Calculated properties

According to r²SCAN+rVV10, Ag<sub>2</sub>HgGeTe<sub>4</sub> (space group I-42m) has an average volume per atom of 31.6 Å³ per atom.
At the r2SCAN level, Y<sub>4</sub>Al<sub>4</sub>O<sub>11</sub> (space group P1) shows an average volume per atom of 10.7 Å³ per atom.
At the r2SCAN level, CsAg<sub>3</sub>Cu<sub>4</sub>Al<sub>8</sub>Te<sub>16</sub> (space group I-4) shows an average volume per atom of 30.4 Å³ per atom.
At the r²SCAN+rVV10 level, KMg<sub>5</sub>Pt<sub>2</sub> (space group Immm) shows an average volume per atom of 23.6 Å³ per atom.
At the r2SCAN level, Rh<sub>5</sub>Pt (space group Cmmm) shows an average volume per atom of 14.0 Å³ per atom.
According to r2SCAN, Sr16BiSc15O40 (space group Cm) has an average volume per atom of 14.7 Å³ per atom.
According to r2SCAN, CaIrGe<sub>2</sub> (space group Immm) has an average volume per atom of 19.4 Å³ per atom.
According to r2SCAN, Rb<sub>24</sub>La<sub>7</sub>VSb<sub>16</sub>O<sub>48</sub> (space group P-3m1) has an average volume per atom of 21.1 Å³ per atom.
At the r²SCAN+rVV10 level, MnGe2Te4 (space group R-3m) shows an average volume per atom of 27.1 Å³ per atom.
At the r2SCAN level, La<sub>4</sub>N<sub>3</sub>F (space group R-3m) shows an average volume per atom of 18.4 Å³ per atom.
According to r2SCAN, Hf<sub>3</sub>SnO<sub>8</sub> (space group P2) has an average volume per atom of 12.1 Å³ per atom.
According to r2SCAN, Na<sub>3</sub>CuO<sub>2</sub> (space group Ibam) has an average volume per atom of 13.4 Å³ per atom.
According to r2SCAN, ScPuO4 (space group P2/c) has an average volume per atom of 11.5 Å³ per atom.
According to r2SCAN, Pr<sub>12</sub>Mg<sub>60</sub>C (space group P-6m2) (NM calculation) has an average volume per atom of 25.4 Å³ per atom.
According to r2SCAN, Ga<sub>2</sub>Al<sub>2</sub>TiO<sub>8</sub> (space group C2/m) has an average volume per atom of 10.6 Å³ per atom.
According to r²SCAN+rVV10, CdGaSbSe (space group Pca2<sub>1</sub>) has an average volume per atom of 28.3 Å³ per atom.